Calculated properties

At the HSE06-D3//r2SCAN+rVV10 level, AlMe2Cl adsorbed on bare bixbyite In2O3(111) (molecular adsorption, coverage 0.56 nm⁻²) (remark: not checked against measurements) shows an E_ads (vs. ½ [AlMe2Cl]2) of -2.49 eV.
According to DD-r2SCAN, a substitutional yttrium dopant in diamond cubic elemental silicon (lowest-energy structure taken separately for each charge) has a lowest principal elastic dipole moment at charge 0 (positive sign: defect expands the lattice) of 5.2 eV, an intermediate eigenvalue of the elastic dipole tensor in charge state 0 (positive for lattice expansion) of 6.3 eV and an elastic dipole tensor, max. principal value (q = 0, > 0 for expansion) of 10.8 eV.
According to r2SCAN with half a core hole, an O atom (neighbours Zn at 2.00 Å (which has 4 O), Zn at 2.02 Å (4 O), Zn at 2.09 Å (4 O), In at 2.20 Å (6 O); 3.44 Å from the defect) at an O vacancy (charge 0; the missing O was bonded to 1 In and 3 Zn; nearest metals In at 1.7 Å, Zn at 1.7 Å, Zn at 1.7 Å, Zn at 2.6 Å and Zn at 3.3 Å) in a-In-Zn-O (cation ratio In:Zn = 1:1) (broadened by 1 eV, energy scale aligned to the experimental peak of ZnO) (remark: such values missed their lab check; a learned potential made the glass) has an E_onset (O K-edge, σ = 0.25 Mb) of 531.45 eV, a center of gravity of the O K-edge absorption from 528 to 548 eV of 538.40 eV, an O K-edge XANES peak energy (peak 1 of 4) of 533.1 eV, an energy of the 2nd of 4 maxima in the oxygen K-edge X-ray absorption spectrum of 534.7 eV, an E_peak (O K-edge absorption, peak 3 of 4) of 536.3 eV and a 4th peak energy in O K-XANES (of 4 peaks) of 537.8 eV.
At the RPBE//r2SCAN+rVV10 level, the etch step *Ru + *Cl → RuCl(g) (the Ru is an adatom, and takes Cl from the terrace) on Ru(0001) whose terrace holds 1.0 Cl atoms per nm² (1.01 nm² slab cell) (remark: not checked against measurements; a structure isn't fully relaxed) shows an activation barrier of 0.41 eV.